Calculated properties

Experiment gives Fe0.5Ni0.5 (alloy, Fm-3m) an ordered moment of 2.54 μB (single crystal, for Fe, 300 K, disordered, neutron scattering). At the r2SCAN level, L10 NiFe in P4/mmm shows a N(E) within ~0.2 eV of EF of 0.567 states/eV per atom, an average electron speed at the Fermi level of 5.233 10⁵ m/s, a spin polarization around the Fermi energy of -50.90 % and a largest on-site spin moment of 2.842 Bohr magnetons.